According to LC-ωPBE-D3(BJ)/SMD//B3LYP-D4, the aqueous Ge(OH)3-OGe(OH)3 + HF reaction (Ge–O cleavage, GeO2 cluster model) (plus 4 explicit H2O, etchant conc. 1 M, proceeding associatively) (remark: this method missed its lab check; the change with temperature is unreliable) has a per-bond log10 TST rate (rate in s⁻¹) for 1 M etchant at T = 80 °C of 5.0. At the optB88-vdW//rev-vdW-DF2 level, the reaction Ni(iPr-dad)2* → Ni(iPr-dad)* + iPr-dad* on Ni/Si-terminated NiSi(111) precovered with 1.3 N(CH3)2 per nm² (1.54 nm² cell, iPr-dad: 1,4-diisopropyl-1,4-diazabutadiene) (remark: the same calculation in rev-vdW-DF2 missed its lab check on clean surfaces' barriers; the barrier may be too high, as the path starts above the reactants' lowest state; DFT didn't follow the whole path) shows an activation energy from the adsorbed reactant of 0.78 eV. At the r2SCAN+rVV10//rev-vdW-DF2 level, the Al(CH3)2–Cl bond-breaking step Al(CH3)2Cl* → Al(CH3)2* + Cl* on Al-terminated Al3Ti(110) with 3.6 N(CH3)2 nm⁻² preadsorbed (A = 1.4 nm²) (remark: the same calculation in rev-vdW-DF2 missed its lab check on clean surfaces' barriers; the layer rearranges into a higher form than its reference, and a lower one may exist; it binds differently on the clean surface; the clean surface's value is doubtful) shows a change in transition-state energy from the clean surface, with both energies relative to the gas of 1.00 eV. At the HSE06 on r2SCAN geometries level, a Ga atom (bonded to 4 O; 3.37 Å from the defect) at an O vacancy holding two H (charge 0; as two H on metals; the missing O was bonded to 1 In and 2 Ga; nearest metals Ga at 1.6 Å, Ga at 2.1 Å, In at 2.4 Å, Ga at 3.2 Å and Ga at 3.6 Å) in a-InGaO (In:Ga = 1:5) (remark: such values missed their lab check; a learned potential made the glass) shows a nuclear quadrupole coupling constant C_Q of ⁷¹Ga of -15.6 MHz. According to HSE06 on r2SCAN geometries, an O atom (bonded to 1 In and 2 Ga; 3.38 Å from the defect) at an O vacancy (charge +2; the missing O was bonded to 1 In and 2 Ga; nearest metals Ga at 1.8 Å, In at 2.1 Å, Ga at 2.6 Å, Ga at 3.2 Å and In at 3.3 Å) in a-InGaO (In:Ga = 1:2) (remark: such values missed their lab check; a learned potential made the glass; includes a lasting rearrangement of the glass) has a ¹⁷O quadrupole coupling constant (C_Q) of 5.57 MHz. At the dielectric-dependent r2SCAN hybrid on r2SCAN geometries level, Au substituting for Ga at the Ga-core 60° perfect dislocation in gallium arsenide (GaAs) (F-43m) (Burgers vector 1/2⟨110⟩, line along ⟨110⟩, glide plane (111), core structure: glide set, with a 5/7 ring and a single period, one defect per 16.0 Å of line) (remark: the same calculation in r2SCAN missed its lab check in Si; includes the potential of a charged line, which depends on the cell) shows a segregation energy from the bulk (charge state -1) to the dislocation core (charge state -2), Fermi level at mid-gap, sign chosen so that positive means attraction of 1.60 eV. At the r2SCAN+rVV10 level, the ligand transfer F* + BBr3 → Br* + BFBr2, which hands Br to a top Al atom (originally bonded to 5 F) on α-AlF3(01-12) at its fivefold site (1.92 nm² cell) (remark: not checked against measurements) shows an energy of the deepest well located, relative to the separated reactants of -1.61 eV. According to r2SCAN-D4/SMD//B3LYP-D4 with no outer waters, the aqueous conversion of [La(C6H6O7)(H2O)7]⁺ (capped square antiprismatic, singlet, ligand bound by 2 carboxyl O, protonated at alcohol O and carboxyl O) to [La(C6H6O7)(H2O)5]⁺ (dodecahedral, singlet, ligand bound by 1 alcohol OH and 2 carboxyl O, protonated at carboxyl O and coordinated alcohol O) (balanced by liquid water; ligand, in any protonation state: citrate) (remark: not checked against measurements) has a standard Gibbs energy change (ΔG°, 25 °C) of -10.7 kJ mol⁻¹.